First-principles data

Calculations on pseudomorphic Ni on Pt(110) with rev-vdW-DF2 (remark: the same calculation in r2SCAN+rVV10 missed its lab check on wetting) yield an energy per atom to add monolayer 1 from the unstrained bulk metal (negative if it wets) of -0.16 eV, an energy per atom to add monolayer 2 from the unstrained bulk metal of 0.59 eV, a change in surface energy from the first monolayer, against the bulk metal of -0.23 J/m² and an energy per atom to bury the first monolayer under the substrate's top layer of 0.22 eV.